DFT results

BN, two-dimensional crystal by r2SCAN => conduction band minimum below the vacuum level 0.8 eV
rutile MgF2 [P42/mnm], (001) surface, 7.7 Å film by WC => conduction band minimum below the vacuum level 1.8 eV
GaIn3Al2Se6, two-dimensional crystal by PBE+D3(BJ) (remark: doubtful) => conduction band minimum below the vacuum level 3.8 eV
ordered CdS0.5Se0.5 [R3m], (11-20) face, 4.2 Å thick layer by PBE => conduction band minimum below the vacuum level 3.8 eV
Sr2F3Cl [R3m], (11-20) face, 6.3 Å thick layer by PBEsol+D3(BJ) => conduction band minimum below the vacuum level 0.5 eV
scheelite-type ZrGeO4, (001) face, 5.3 Å thick layer by PBEsol => conduction band minimum below the vacuum level 3.7 eV
ordered Sn0.75Ge0.25Se2 [P-3m1], two-dimensional crystal, layer count 1 by LDA => conduction band minimum below the vacuum level 5.6 eV
Pb2RbAsBr2 [P-6m2], (11-20) face, 4.3 Å thick layer by r2SCAN+rVV10 => conduction band minimum below the vacuum level 2.9 eV